Simulation summary

LiBGeO4 (I-4), under biaxial strain of +2.4% in the (001) plane by r2SCAN+D3(BJ) => elastic strain energy 4.872 meV/atom, average in-plane stress (σ_xx + σ_yy)/2 (tensile > 0) 3.293 GPa
Al2PAs (R3m), +3.6% biaxial strain in the (0001) plane, other dimensions held by DFT-PBEsol => elastic strain energy 31.26 meV/atom, average in-plane stress (σ_xx + σ_yy)/2 (tensile > 0) 6.002 GPa
NiFe (R-3m), +0.5% axial strain in the [0001] direction by EAM (force field) => elastic strain energy 0.231 meV/atom, uniaxial stress (+ tensile, − compressive) 1.301 GPa
CsAg3O2 (P-3m1), under biaxial strain of -0.8% in the (0001) plane by PET-OMat-S (machine-learned potential) => elastic strain energy 0.541 meV/atom, average in-plane stress (σ_xx + σ_yy)/2 (tensile > 0) -0.397 GPa
Ag6GaBi (Pmm2), -2.25% biaxial strain in the (001) plane by DFT-PBEsol (remark: doubtful) => elastic strain energy 7.110 meV/atom
BiVBr6, sheet, +3% uniaxial strain along a shortest lattice vector by SevenNet-l3i5 (machine-learned potential) => elastic strain energy 1.480 meV/atom, 2D uniaxial stress σ (positive in tension) 0.307 N/m
barium titanium oxide (Amm2), -2.4% axial strain in the [100] direction by PET-MAD-S 1.6 (machine-learned potential) => elastic strain energy 4.821 meV/atom, uniaxial stress (+ tensile, − compressive) -4.840 GPa
B2NP (R3m), +0.8% biaxial strain in the (11-20) plane by DFT (LDA) => elastic strain energy 1.997 meV/atom, average in-plane stress (σ_xx + σ_yy)/2 (tensile > 0) 4.614 GPa
PbO, sheet, -2% biaxial strain in its plane by DFT (LDA) => elastic strain energy 6.286 meV/atom, average in-plane stress σ_2D (+ tensile, − compressive) -1.373 N/m
ZnCd3Te4 (P-43m), -3.6% strain along [110], no Poisson relaxation by DFT (LDA) => elastic strain energy 10.67 meV/atom, uniaxial stress (+ tensile, − compressive) -2.876 GPa
NbCoAl2 (P4/mmm), [110], [001] shear strain component = +1.5% by PET-OMat-S (machine-learned potential) => elastic strain energy 1.033 meV/atom, shearing stress 1.512 GPa
Mn6AlGaC2 (Fm-3m), +1.6% axial strain in the [111] direction by CHGNet 0.3.0 (machine-learned potential) => elastic strain energy 0.624 meV/atom, uniaxial stress (+ tensile, − compressive) 1.119 GPa
SiH (P-3m1), under biaxial strain of -1% in the (0001) plane by r2SCAN+D3(BJ) => elastic strain energy 1.600 meV/atom, average in-plane stress (σ_xx + σ_yy)/2 (tensile > 0) -1.547 GPa
rock-salt magnesium selenide, under biaxial strain of +2.4% in the (111) plane by DFT-PBE => elastic strain energy 9.227 meV/atom, average in-plane stress (σ_xx + σ_yy)/2 (tensile > 0) 2.858 GPa
KLaSn2O6 (P4/mmm), under biaxial strain of +1.5% in the (110) plane by PET-OMat-S+D3(BJ) (machine-learned potential) => elastic strain energy 5.386 meV/atom, average in-plane stress (σ_xx + σ_yy)/2 (tensile > 0) 4.125 GPa
GaAlP2 (Pmc21), +3.38% shear strain between [010] and [001] by GFN1-xTB (tight binding) => elastic strain energy 2.318 meV/atom, shearing stress 1.039 GPa
Fe3Co3Si2 (R3m), under biaxial strain of -3% in the (0001) plane by PET-OMat-S (machine-learned potential) => elastic strain energy 27.66 meV/atom, average in-plane stress (σ_xx + σ_yy)/2 (tensile > 0) -13.84 GPa
MoS2, sheet, +1.6% biaxial strain in its plane by DFT-PBE => elastic strain energy 7.780 meV/atom, average in-plane stress σ_2D (+ tensile, − compressive) 2.572 N/m
GeSi3 (P3m1), under biaxial strain of -2.4% in the (0001) plane by DFT-PBEsol => elastic strain energy 16.62 meV/atom, average in-plane stress (σ_xx + σ_yy)/2 (tensile > 0) -5.592 GPa
SnSiC2 (P-4m2), +1.6% axial strain in the [100] direction by PET-MAD-S 1.6 (machine-learned potential) => elastic strain energy 3.267 meV/atom, uniaxial stress (+ tensile, − compressive) 5.065 GPa
GeSn5 (P3m1), -3% axial strain in the [0001] direction by PET-OMAD-S (machine-learned potential) => elastic strain energy 5.612 meV/atom, uniaxial stress (+ tensile, − compressive) -1.767 GPa
Ge3Si (P3m1), +1.2% axial strain in the [11-20] direction by GFN1-xTB (tight binding) => elastic strain energy 0.903 meV/atom, uniaxial stress (+ tensile, − compressive) 1.060 GPa
Ge2BiSb3Te8 (R3m), under biaxial strain of -0.5% in the (0001) plane by PET-MAD-S 1.6 (machine-learned potential) => elastic strain energy 0.210 meV/atom, average in-plane stress (σ_xx + σ_yy)/2 (tensile > 0) -0.218 GPa
TaWMo6 (Pm), under biaxial strain of +1% in the (001) plane by EAM (force field) => elastic strain energy 4.343 meV/atom, average in-plane stress (σ_xx + σ_yy)/2 (tensile > 0) 4.321 GPa
Co2Ni2CuPd (P3m1), +2% axial strain in the [0001] direction by EAM (force field) => elastic strain energy 3.331 meV/atom, uniaxial stress (+ tensile, − compressive) 4.419 GPa
WMo3N4 (C2/m), under biaxial strain of +2.4% in the (100) plane by DFT-r2SCAN (remark: doubtful) => elastic strain energy 21.94 meV/atom
ilmenite magnesium metastannate, +1.5% strain along [0001], no Poisson relaxation by DFT-PBEsol => elastic strain energy 1.554 meV/atom, uniaxial stress (+ tensile, − compressive) 3.360 GPa
HgZnSn2O6 (R3), under biaxial strain of +1.2% in the (0001) plane by DFT-PBE => elastic strain energy 3.088 meV/atom, average in-plane stress (σ_xx + σ_yy)/2 (tensile > 0) 3.457 GPa
SiGe (Imm2), under biaxial strain of +2% in the (001) plane by SevenNet-0 (machine-learned potential) => elastic strain energy 6.747 meV/atom, average in-plane stress (σ_xx + σ_yy)/2 (tensile > 0) 2.430 GPa
YTlBr4 (Cmmm), +0.75% axial strain in the [001] direction by DFT (LDA) => elastic strain energy 0.141 meV/atom, uniaxial stress (+ tensile, − compressive) 0.203 GPa
WMo (Cmmm), under biaxial strain of +1.5% in the (010) plane by DFT-PBE (remark: doubtful) => elastic strain energy 9.286 meV/atom
Zn2PCl (P3m1), under biaxial strain of +1% in the (0001) plane by PBE+D3(BJ) => elastic strain energy 1.888 meV/atom, average in-plane stress (σ_xx + σ_yy)/2 (tensile > 0) 1.336 GPa